First-principles data

r2SCAN run on Sc₂CuGe₂ (space group C2/m) finished: D_calc = 5.70 g/cm³, cohesive energy Ec = 4.68 eV/atom, density of states at the Fermi energy = 0.467 per eV per atom
r2SCAN run on KCdAs3O6 (space group P3c1) finished: D_calc = 4.11 g/cm³, energy above the convex hull of competing phases = 91 meV per atom, cohesive energy Ec = 3.86 eV/atom
r2SCAN run on Ti₆Re (space group R3̄) finished: D_calc = 6.70 g/cm³, energy above the convex hull of competing phases = 66 meV per atom, cohesive energy Ec = 5.18 eV/atom, density of states at the Fermi energy = 1.13 per eV per atom
r²SCAN+rVV10 run on KBaAs (space group F4̄3m) finished: D_calc = 3.58 g/cm³, energy above the convex hull of competing phases = 44 meV per atom, cohesive energy Ec = 3.04 eV/atom